Simulation summary

crystal; space group; system; method; remark; result; experiment
Cu3Sb2P4; P-43m; -; DFT-PBEsol; -; density of states within about 0.2 eV of the Fermi level 0.510 states/eV per atom; -
Pb2Pd2Yb; I4/mmm; at 4.5 gigapascals; RPBE; -; density of states within about 0.2 eV of the Fermi level 0.858 states/eV per atom; -
NbErO4; I-4m2; -; DFT-PBEsol; -; "density of states within about 0.2 eV of the Fermi level 1.067 states/eV per atom; spin polarisation near the Fermi level -100 %; largest spin moment on one atom 2.854 μB"; -
V2Ti3CN4; R3m; at 3 gigapascals; RPBE; -; density of states within about 0.2 eV of the Fermi level 0.486 states/eV per atom; -
B32 TlNa; -; -; PBE+D4; -; "density of states within about 0.2 eV of the Fermi level 0.390 states/eV per atom; mean Fermi velocity 6.890 10⁵ m/s"; -
AuInO2; P4mm; -; r2SCAN+D3(BJ); -; "density of states within about 0.2 eV of the Fermi level 0.474 states/eV per atom; mean Fermi velocity 5.157 10⁵ m/s"; -
rhombohedral FeBiO3; -; -3% (0001) biaxial strain; RPBE; not the ground state; "density of states within about 0.2 eV of the Fermi level 0.607 states/eV per atom; spin polarisation near the Fermi level -55.30 %; largest spin moment on one atom 2.939 μB"; unstrained FeBiO3 (R3c): ordered moment 3.8 μB (for Fe, approximate)
MoSi2-type Au2Al; I4/mmm; -; LAK; -; "density of states within about 0.2 eV of the Fermi level 0.217 states/eV per atom; mean Fermi velocity 12.59 10⁵ m/s"; -